formula; symmetry; functional; remark; formation enthalpy [eV per atom]
Fe3MnNiPt; Pmm2, #25; hybrid DFT (HSE06); doubtful: it includes the strain energy of another functional's geometry; -0.04